DFT results

formula  symmetry  case  method  remark  top zone-centre optical mode [1/cm]
In$_4$Bi  P$\bar{3}$m1, #164  +1.6% uniaxial strain along [1-100]  GGA-PBEsol  without LO-TO splitting  116